compound, symmetry, system, method, remark, E_surf [J/m2], experiment
AuCu3-type LaPd3(111) surface, -, film 9.8 angstroms in thickness, SevenNet-0 (machine-learned potential), -, 0.92, -
cubic boron arsenide(110) surface, F-43m, film 10.2 angstroms in thickness, DFT-r2SCAN, -, 1.60, -
hafnium silicon selenide (HfSiSe), P4/nmm, "(100) surface plane, film 7.2 angstroms in thickness", DFT-r2SCAN, -, 1.57, -
TiHfCN, R3m, "(11-20) surface, 4.7 Å film", PET-MAD-S 1.6 (machine-learned potential), -, 3.71, -
LaSbTe, P4/nmm, "(100) surface, 6.5 Å film", DFT (LDA), doubtful: it includes the strain energy of another functional's geometry, 1.07, -
ordered Ta0.25Nb0.75N(100) surface, Imm2, film 5.9 angstroms in thickness, SevenNet-0 (machine-learned potential), -, 1.62, -
wurtzite-derived magnesium germanium nitride(100) surface, -, film 11.0 angstroms in thickness, PBE+D3, doubtful: it includes the strain energy of another functional's geometry, 1.99, -
cubic SrF2, Fm-3m, "(111) surface, 13.5 Å film", PW91, doubtful: it includes the strain energy of another functional's geometry, 0.35, "surface energy 0.356 J/m² (single crystal, (111) face, cleavage)"